Computed values

HfCo2P2 [I4/mmm, tetragonal] / PBEsol+SOC / density of states within about 0.2 eV of the Fermi level: 0.493 states/eV per atom / largest spin moment on one atom: 0.454 μB / largest orbital moment on one atom, in size: 0.020 μB
Ag5Au7Sb4O16 [P2, monoclinic] / hybrid DFT (HSE06) / theoretical band gap: 0.00 eV
MnHfF6 [Fm-3m, cubic], two-up, two-down spin sequence / DFT (PBEsol) / mean distance to the nearest neighbour: 2.003 Å
Sn3Si6C [Imm2, orthorhombic] / PET-OMAD-S (machine-learned potential) / volume: 21.5 Å³/atom